First-principles data

HSE06 (relaxed in HSE06) gives the molecular O2 interstitial defect in low-density a-InGaZnO4 (5.53 g/cc) (averaged over sites bordering voids) (remark: a learned potential made the glass; not checked against measurements, and a related check on crystals missed) a correlation energy U including structural relaxation of 0.19 eV.
r²SCAN gives interstitial H near the interface of SiO2 on Si(001) (model 2) (0.1 Å into the Si from interface 2, bonded to 2 Si at charge +1, bonded to 1 Si at charge -1) (remark: one site in one model; includes a wider rearrangement of the stack; the same calculation in HSE06 missed its lab check) a U_eff (q = 0) of 0.26 eV.